Formula	Symmetry	Functional	Self-consistent r2SCAN magnetocrystalline anisotropy constant K [MJ/m³]	E_MCA per magnetic atom (self-consistent r2SCAN+SOC) [meV]
hexagonal Mn₄Bi₃Sb	P-6m2	r²SCAN with spin-orbit coupling, self-consistent	2.38	0.705
rhombohedral FeIrF₆	R-3	r²SCAN with spin-orbit coupling, self-consistent	0.17	0.105